At the PBEsol Born-Oppenheimer dynamics with relativistic knock-on kinematics level, Tl knocked out of InSb at −2.5% strain shows a minimum electron kinetic energy for displacement (E_min) of 415 keV. According to VASP (LDA), Tl displaced from its lattice site in InP has a minimum electron kinetic energy for displacement (E_min) of 601 keV, a formation energy of the Frenkel defect of 4.82 eV, an activation barrier for pair recombination of 0.358 eV and a relaxation volume of the pair of -9.18 Å^3. According to VASP (LDA), Zn knocked out of GaN at +1% strain has a minimum electron kinetic energy for displacement (E_min) of 338 keV, a formation energy of the Frenkel defect of 8.06 eV, an activation barrier for pair recombination of 0.603 eV and a relaxation volume of the pair of 12.4 Å^3. According to VASP (LDA), the Tl PKA in GaP (ε = +1.5%) has a minimum electron kinetic energy for displacement (E_min) of 717 keV, a formation energy of the Frenkel defect of 6.28 eV, an activation barrier for pair recombination of 0.0562 eV and a relaxation volume of the pair of 0.293 Å^3. At the VASP (LDA) level, the Mg PKA in GaN (ε = +0.5%) shows a minimum electron kinetic energy for displacement (E_min) of 148 keV, a formation energy of the Frenkel defect of 7.89 eV, an activation barrier for pair recombination of 1.11 eV and a relaxation volume of the pair of 10.9 Å^3. At the VASP (LDA) level, Cd displaced from its lattice site in GaP shows a minimum electron kinetic energy for displacement (E_min) of 358 keV, a formation energy of the Frenkel defect of 4.51 eV, an activation barrier for pair recombination of 0.339 eV and a relaxation volume of the pair of -5.65 Å^3. According to PBEsol Born-Oppenheimer dynamics with relativistic knock-on kinematics, Tl knocked out of GaAs has a minimum electron kinetic energy for displacement (E_min) of 514 keV. According to PBEsol Born-Oppenheimer dynamics with relativistic knock-on kinematics, the Tl PKA in GaSb (ε = +1%) has a minimum electron kinetic energy for displacement (E_min) of 408 keV. According to VASP (LDA), Cd knocked out of AlAs at +1.5% strain has a minimum electron kinetic energy for displacement (E_min) of 297 keV, a formation energy of the Frenkel defect of 3.92 eV, an activation barrier for pair recombination of 0.284 eV and a relaxation volume of the pair of -5.19 Å^3.